First-principles data

1. α-cristobalite SiO2(101) slab bearing 4.9 single silanols (≡Si-OH) per square nanometer of surface, band of the Si-H stretch of SiH3 bonded to O (2 modes per cell) at the reacting site after the step Hf-O-H* + SiH3(NiPr2) → Hf-O-SiH3* + HNiPr2 (earlier: HfCl4 binds at O-H and loses Cl as HCl, then H2O replaces the grafted group's Cl with OH, releasing HCl (three times)), 1.6 nm² cell: DFT (PBEsol) (remark: not checked against measurements; the product may have lower forms) infrared band strength per cell for out-of-plane polarisation 37 km/mol
2. clean Si(111)-2×2 with adatoms, band of the bend of SiH bonded to four Si (2 modes per cell) at the reacting site after the step SnH4(g) → SnH3* + H* (at an adatom and the nearest rest atom (bare Si and bare Si)), 1.5 nm² cell: r2SCAN+rVV10 (remark: not checked against measurements; this method's intensities are noisy on Si and Ge, and weak ones by twofold or more; the product may have lower forms) infrared band strength per cell for out-of-plane polarisation 0.7 km/mol